{"formula": "AgSn₂Sb", "sg": "R3̄m, rhombohedral", "xc": "PET-OMat-S (machine-learned potential)", "single-crystal elastic constant C44 [GPa]": 30.28, "Poisson's ratio (Voigt–Reuss–Hill average)": 0.330, "longitudinal sound velocity v_l (polycrystalline) [km/s]": 3.028, "polycrystalline shear wave velocity [km/s]": 1.527, "Debye temperature from elastic constants [K]": 169.9}
{"formula": "Ca2Au2PSb", "sg": "P3m1", "case": "Te substituting for Sb, 1 in 9", "xc": "vdW-DF-C09", "remark": "doubtful: it includes the strain energy of another functional's geometry", "substitution energy [eV]": -0.68}